According to HSE, triclinic CoPd2GeSb7 (P1) has a computed VBM–CBM gap of 0.0 eV. At the HSE03 level, Sb substituting for Ge in BaAuAl2Ge (I4mm) (1 in 5) shows a density of states within about 0.4 eV of the Fermi energy of 0.281 states/eV per atom. According to GGA-PBEsol, monoclinic LaBiO3(010) surface (P2_1/c) (film thickness 9.5 Å) has a computed VBM–CBM gap of 2.7 eV. According to AM05, hexagonal CaAuSb(11-20) surface (P6_3mc) (film thickness 4.6 Å) has a computed smallest direct gap of 0.569 eV. According to TPSS, the (110) surface of SrB6 (Pm-3m) (14.8 Å film) (remark: doubtful: it includes the strain energy of another functional's geometry) has a surface energy per unit area of 2.9 J/m2. According to DD-RSH-CAM, S incorporated on the O sublattice (next to 1 Bi) in orthorhombic KBa2BiO5 (Immm) (site fraction 1/20) has a computed widest band gap in the vicinity of the Fermi level of 4.022 eV and a computed energy separation between the highest filled and lowest empty states of 4.022 eV. According to PET-OMAD-S (machine-learned potential), a neutral Se-on-Mo antisite defect in hexagonal NbMoS2Se2 (P-6m2) (relative to the pure elements, supercell of 24 atoms) (remark: doubtful: it includes the strain energy of another functional's geometry) has a defect formation enthalpy ΔH_f of 4.5 eV. At the GGA-PBEsol level, trigonal AuCu2Sn3 (P-3m1) (remark: without LO-TO splitting) shows a highest optical phonon frequency at Γ of 233 cm-1.